First-principles data

HSE06 (relaxed in HSE06) + transition-state theory with r2SCAN prefactors gives an O vacancy in amorphous InGaZnO4 of low density (4.75 g/cm³) (168-atom sample no. 8) (remark: a learned potential made the glass; not checked against measurements; corrected for the glass's own relaxation; a lower path may be missing) a diffusion activation energy of the defect (charge state +2, 100–400 °C) of 1.57 eV and a log10 of the diffusion pre-exponential factor D_0 in cm²/s, charge state +2, 100 to 400 °C of -1.9.